Calculated properties

DFT (r2SCAN) run on φ-AgIn2 in I4/mcm, Hg_In, site fraction 1/16 finished: substitution energy E_sub = 0.20 eV
DFT (r2SCAN) run on cubic AgBC4N4 in P-43m, Pt_Ag, site fraction 1/4 finished: substitution energy E_sub = 1.55 eV
r²SCAN+SOC run on tetragonal intermetallic Sr3MgIn2(110) slab in P4/mmm, film thickness 11.5 Å (remark: doubtful) finished: density of states N(E) averaged over approximately E_F ± 0.2 eV = 0.732 states/eV per atom
WC run on tetragonal AlNaPo2(101) slab in I4/mcm, film thickness 10.7 Å finished: calculated band-gap energy = 1.16 eV
r²SCAN+D3(BJ)-ATM run on orthorhombic intermetallic MgY2 in Cmcm finished: enthalpy of formation = -0.09 eV/atom
hybrid DFT (HSE06) run on orthorhombic Cu2HgS2SiTe2 in Fmm2 finished: average bond length from S to its 4 closest atoms = 2.419 Å
hybrid DFT (HSE06) run on FeAsO4 in Pmn21, (100) surface, 8.7 Å film (remark: not the ground state) finished: calculated band-gap energy = 2.96 eV
r²SCAN+D3(BJ) run on rhombohedral AlBNP in R3m, V_P^0, supercell size: 64 atoms (remark: doubtful: the moment doesn't fit the electron count, so bands are partly filled on this k-mesh) finished: net spin magnetic moment per cell = 0.778 μB, highest spin moment of any atom = 0.088 μB
DFT (r2SCAN) run on monoclinic Cl5FMoNa2 in Cm finished: mean shortest distance from F to any other atom = 1.998 Å, mean shortest distance from Cl to any other atom = 2.383 Å
DFT-PBEsol run on NaBa3BiO6 in R-3c, F substituting for O, 1 in 24 finished: net spin magnetic moment per cell = 1 μB, highest spin moment of any atom = 0.167 μB
DFT (LDA) run on MgC2 in P42/mnm finished: calculated min. direct gap = 2.926 eV
WC run on tetragonal intermetallic AuCu2(110) slab in I4/mmm, film thickness 8.6 Å finished: E_vac − E_F = 5.10 eV